crystal  space group  case  theory  remark  result
NbRhSi  Pnma  interstitial He  DFT-r2SCAN  -  binding energy of one added He atom -4.07 eV; volume that one added He atom takes up 5.9 Å³; change of the cell's net moment with one He atom added 0.00 μB
Mn2Sc2C3  C2/m, monoclinic  He in an interstitial position  DFT-r2SCAN  in a cell of 14 atoms  binding energy of one added He atom -2.01 eV; volume that one added He atom takes up 5.9 Å³
Hf3Ge2  P4/mbm  interstitial He  DFT-r2SCAN  -  binding energy of one added He atom -2.43 eV; volume that one added He atom takes up 3.5 Å³; change of the cell's net moment with one He atom added 0.00 μB
In2Ti2N  R-3m, rhombohedral  He in an interstitial position  DFT-r2SCAN  -  binding energy of one added He atom -2.40 eV; volume that one added He atom takes up 7.9 Å³; change of the cell's net moment with one He atom added 0.00 μB
Pt2Ge5  C2/c, monoclinic  He in an interstitial position  DFT-r2SCAN  -  binding energy of one added He atom -1.48 eV; volume that one added He atom takes up 7.8 Å³; change of the cell's net moment with one He atom added 0.00 μB
Pt3Ag2  R-3m  interstitial He  DFT-r2SCAN  -  binding energy of one added He atom -3.72 eV; volume that one added He atom takes up 9.7 Å³; change of the cell's net moment with one He atom added 0.00 μB
ZrY5N6  C2/m, monoclinic  He in an interstitial position  DFT-r2SCAN  -  binding energy of one added He atom -2.48 eV; volume that one added He atom takes up 4.5 Å³; change of the cell's net moment with one He atom added 0.00 μB
rock-salt SrO  Fm-3m  interstitial He  DFT-r2SCAN  in a cell of 16 atoms  binding energy of one added He atom -1.20 eV; volume that one added He atom takes up 5.0 Å³
Rh4CaGe6  I-42m, tetragonal  He in an interstitial position  DFT-r2SCAN  -  binding energy of one added He atom -1.45 eV; volume that one added He atom takes up 4.0 Å³; change of the cell's net moment with one He atom added 0.00 μB
Cu7Si  Fm-3m, cubic  He in an interstitial position  DFT-r2SCAN  -  binding energy of one added He atom -4.12 eV; volume that one added He atom takes up 10.9 Å³; change of the cell's net moment with one He atom added 0.00 μB
ordered W0.6875Mo0.3125  Pm, monoclinic  He in an interstitial position  DFT-r2SCAN  -  binding energy of one added He atom -6.08 eV; volume that one added He atom takes up 5.7 Å³; change of the cell's net moment with one He atom added 0.00 μB
Ga5Gd3O12 garnet  -  He in an interstitial position  DFT-r2SCAN  -  binding energy of one added He atom -1.50 eV; volume that one added He atom takes up 3.7 Å³; change of the cell's net moment with one He atom added 0.00 μB
AlB2-type ZrB2  -  He in an interstitial position  DFT-r2SCAN  -  binding energy of one added He atom -5.40 eV; volume that one added He atom takes up 5.9 Å³; change of the cell's net moment with one He atom added 0.00 μB
Ru12Th2As7  P-6, hexagonal  He in an interstitial position  DFT-r2SCAN  in a cell of 42 atoms  binding energy of one added He atom -2.95 eV; volume that one added He atom takes up 5.7 Å³
Sc3Pt7Si4  C2/m  interstitial He  DFT-r2SCAN  in a cell of 28 atoms  binding energy of one added He atom -2.05 eV; volume that one added He atom takes up 6.5 Å³
α-Pd3Mg  I4/mmm, tetragonal  He in an interstitial position  DFT-r2SCAN  -  binding energy of one added He atom -3.04 eV; volume that one added He atom takes up 8.7 Å³; change of the cell's net moment with one He atom added 0.00 μB
Cu2SrO4  I41/a, tetragonal  He in an interstitial position  DFT-r2SCAN  -  binding energy of one added He atom -1.46 eV; volume that one added He atom takes up 6.2 Å³; change of the cell's net moment with one He atom added 0.00 μB
In3BiTe4  I4/mmm, tetragonal  He in an interstitial position  r2SCAN+rVV10  -  binding energy of one added He atom -0.79 eV; volume that one added He atom takes up 10.5 Å³; change of the cell's net moment with one He atom added 0.00 μB
Hf3ZnN2  P63/mmc, hexagonal  He in an interstitial position  DFT-r2SCAN  -  binding energy of one added He atom -1.39 eV; volume that one added He atom takes up 4.9 Å³; change of the cell's net moment with one He atom added 0.00 μB
YRuO3  Pnma  interstitial He  DFT-r2SCAN  -  binding energy of one added He atom -1.88 eV; volume that one added He atom takes up 3.5 Å³; change of the cell's net moment with one He atom added 0.00 μB
RuInSr2O6  P21/c, monoclinic  He in an interstitial position  DFT-r2SCAN  -  binding energy of one added He atom -1.50 eV
CsCl-type RhMg  -  He in an interstitial position  DFT-r2SCAN  -  binding energy of one added He atom -3.15 eV
Al3Hf3C5  P63/mmc, hexagonal  He in an interstitial position  DFT-r2SCAN  in a cell of 66 atoms  binding energy of one added He atom -2.12 eV; volume that one added He atom takes up 3.3 Å³
Zr3N  R-3c, rhombohedral  He in an interstitial position  DFT-r2SCAN  -  binding energy of one added He atom -2.46 eV; volume that one added He atom takes up 5.2 Å³; change of the cell's net moment with one He atom added 0.00 μB
TiAs  P63/mmc  interstitial He  DFT-r2SCAN  in a cell of 24 atoms  binding energy of one added He atom -2.62 eV; volume that one added He atom takes up 7.4 Å³
GaCo8  I4/mmm, tetragonal  He in an interstitial position  DFT-r2SCAN  -  binding energy of one added He atom -4.70 eV; volume that one added He atom takes up 9.3 Å³; change of the cell's net moment with one He atom added 0.49 μB
Cr5N6  P63/mcm, hexagonal  He in an interstitial position  DFT-r2SCAN  -  binding energy of one added He atom -1.31 eV; volume that one added He atom takes up 2.8 Å³; change of the cell's net moment with one He atom added 0.00 μB
HgMgSeS  R3m, rhombohedral  He in an interstitial position  DFT-r2SCAN  -  binding energy of one added He atom -0.47 eV; volume that one added He atom takes up 3.5 Å³; change of the cell's net moment with one He atom added 0.00 μB
D03 CoFe3  -  He in an interstitial position  DFT-r2SCAN  -  binding energy of one added He atom -4.64 eV; volume that one added He atom takes up 7.7 Å³; change of the cell's net moment with one He atom added 0.64 μB
L12 AgCu3  -  He in an interstitial position  DFT-r2SCAN  -  binding energy of one added He atom -2.68 eV; volume that one added He atom takes up 13.4 Å³; change of the cell's net moment with one He atom added 0.00 μB
Ga2Mg3Ba  C2/m, monoclinic  He in an interstitial position  DFT-r2SCAN  -  binding energy of one added He atom -0.65 eV; volume that one added He atom takes up 4.7 Å³; change of the cell's net moment with one He atom added 0.00 μB
Sc5As4Te  Immm, orthorhombic  He in an interstitial position  DFT-r2SCAN  -  binding energy of one added He atom -2.30 eV; volume that one added He atom takes up 9.6 Å³; change of the cell's net moment with one He atom added 0.00 μB